Computed values

wurtzite GaN (P63mc), F on N's site next to Zn on Ga's site, charge 0, spin 1/2, about C1 symmetry, nucleus: Ga with 4 N at 1.94 to 1.95 Å, 3.15 Å from the atom with the most spin by PBEsol on HSE06 geometries (remark: this charge is never the stable one; the isotropic part lacks core polarization) → gallium-69 contact hyperfine constant 81.9 MHz, anisotropic part (A∥ − a_iso)/2 of the ⁶⁹Ga hyperfine interaction 2.82 MHz
beta-gallium sesquioxide (C2/m), defect pair of a N-for-O substitution and a Ge-for-Ga substitution (NO–GeGa), charge +1, spin 1/2, on the Ga site with 4 O at a mean 1.84 Å and the O site with 3 Ga at a mean 1.87 Å, about C1 symmetry, nucleus: Ga with 5 O at 1.94 to 2.09 Å and 1 N at 2.01 Å, 2.01 Å from the atom with the most spin by r²SCAN on HSE06 geometries (remark: the isotropic part lacks core polarization; in a test radical the isotropic part was over 25% off the all-electron value) → gallium-69 contact hyperfine constant -82.4 MHz, anisotropic part (A∥ − a_iso)/2 of the ⁶⁹Ga hyperfine interaction -1.64 MHz